Y2PS (space group P4/mmm) / r2SCAN / wavelength (dip in reflectance) 630 nm / reflectance (dip in reflectance) 9 %
cubic ScNi2Zn (space group Fm-3m) / r2SCAN / wavelength (dip in reflectance) 550 nm / reflectance (dip in reflectance) 47 %
Sc5Ru4Ga (space group P4/mmm) / r2SCAN / wavelength (dip in reflectance) 670 nm / reflectance (dip in reflectance) 39 %
Pd3S8 (space group R-3) / r2SCAN / wavelength (dip in reflectance) 460 nm / reflectance (dip in reflectance) 22 %